Simulation summary

Within PBEsol+DMFT, the nickel vanadium oxide NiVO4 (P2/c) (-2.25% strain applied along the [010] axis) is found to have a largest persistent d-electron local moment in the paramagnet of 0.837 μB, a maximum equal-time d-shell moment of 1.397 μB and a ratio of the quasiparticle effective mass to the band mass of 3.202.
Within r²SCAN, intermetallic Cu5PtNi2 (I4/mmm) is found to have a D(E) averaged from about 0.2 eV below to about 0.2 eV above EF of 0.702 states/eV per atom, a G_Hill of 64.86 GPa, a VRH Young's modulus of 174.9 GPa, an elastic modulus C11 of 244.9 GPa, an elastic modulus C12 of 158.8 GPa and an elastic modulus C13 of 173.9 GPa.
Within GGA-PBEsol, B1 Ca2 F1 O3 (R-3c) (remark: without LO-TO splitting) is found to have a top zone-centre optical mode of 1214 cm^-1.
C6H8N2O2 (P2_1/c) (biaxially strained by -1.2% in the (001) plane) was studied in rVV10 (remark: doubtful: the cell may not be fully relaxed), where its electron band mass equals 2.42 m_e.
intermetallic UAgGa (P6_3/mmc) was studied in GGA-PBEsol, where its polycrystalline transverse sound velocity equals 2.220 km/s and its θD from the mean sound velocity equals 277.1 K.
Within vdW-DF-cx, intermetallic Co2PtNi2Al5 (Amm2) is found to have a D(E) averaged from about 0.2 eV below to about 0.2 eV above EF of 0.529 states/eV per atom, a spin polarisation near the Fermi level of 0.89 % and a largest single-site spin moment (m_max) of 0.164 μB.
F1 Ge1 O3 Pb1 Tl1 (P-6m2) was studied in SCAN0, where its calculated electronic band gap equals 4.18 eV.
CH8AsN3O4 (P2_1/c) (at p = 2 GPa) was studied in rVV10, where its calculated minimum direct band gap equals 3.476 eV.
Within r²SCAN, Ag1 Al1 O8 Se2 (C2/m) (at p = 2 GPa) (remark: doubtful) is found to have a hole effective mass mh* harmonically averaged over directions of 4.634 m_e.
V5Tl (Cmmm) was studied in GGA-PBEsol, where its bulk modulus B equals 174 GPa.
Within GGA-PBEsol, intermetallic GdY2Ag3In3 (Amm2) ((001) plane strained biaxially by +1%, remaining dimensions unchanged) is found to have a magnetic moment of 0.79 Bohr magnetons per atom.
Ag2 Se1 Sr1 Te1 (P3m1) was studied in PET-OMAD-S (machine-learned potential), where its G_Hill equals 10.11 GPa, its VRH Young's modulus equals 28.34 GPa, its elastic modulus C11 equals 75.77 GPa, its elastic modulus C12 equals 38.05 GPa, its elastic modulus C13 equals 34.29 GPa and its elastic modulus C33 equals 69.63 GPa.
intermetallic La2Ir3Pd4 (Fmmm) was studied in HSE, where its calculated electronic band gap equals 0.00 eV.
Within PET-OMat-S (machine-learned potential), Rb3 Se1 Ta1 Te3 (Cm) (Cm ordering, 47% unlike pairs) (remark: doubtful: the cells may differ in a second way, such as a distortion that only some of them made, so their differences needn't come from the stated change) is found to have an energy relative to the ordered R3m structure of 1.074 meV per atom.
intermetallic Pt2Al3 (P6_3/mmc) was studied in DFT-LDA, where its D(E) averaged from about 0.2 eV below to about 0.2 eV above EF equals 0.409 states/eV per atom.
Within r²SCAN, C2 In12 N1 P3 (P1) ((001) plane strained biaxially by +2.4%, remaining dimensions unchanged) is found to have a D(E) averaged from about 0.4 eV below to about 0.4 eV above EF of 0.255 states/eV per atom, an elastic strain energy of 9.417 meV per atom and a mean in-plane stress (negative in compression) of 2.853 GPa.
Within HSE, C1 Si4 (I4_1/amd) is found to have a bulk modulus B of 126 GPa.
Within r2SCAN-L, the zirconium tin platinum selenide ZrSnPtSe6 (P3m1) (biaxially strained by +2% in the (0001) plane) is found to have a calculated minimum direct band gap of 0.894 eV.
Within r²SCAN, C2 Si2 Y3 (I4/mmm) (at the lattice parameters of U3Si2C2) is found to have a calculated electronic band gap of 0.00 eV.
Within DD-r2SCANH, the beryllium cadmium sulfide Be3CdS4 (P-43m) (at the lattice parameters of Be3ZnS4) is found to have a calculated electronic band gap of 4.49 eV.
Within GGA-PBEsol, intermetallic PdIn (Pm-3m) is found to have a D(E) averaged from about 0.2 eV below to about 0.2 eV above EF of 0.342 states/eV per atom and a Fermi-surface average of vF of 10.14 10⁵ m/s.
Within B3PW91, RhBiSe (P213) (at 3 GPa) is found to have a calculated minimum direct band gap of 1.667 eV and a median energy of optical excitations of 3.228 eV.
the cadmium aluminum gallium selenide Cd2Al3GaSe8 (C2) was studied in HSE, where its ⟨d⟩ from the Se site to its 3 NNs equals 2.490 Å.
intermetallic Cr4TlGa (P4/nmm) was studied in DFT-LDA, where its D(E) averaged from about 0.4 eV below to about 0.4 eV above EF equals 1.055 states/eV per atom and its largest single-site spin moment (m_max) equals 0.000 μB.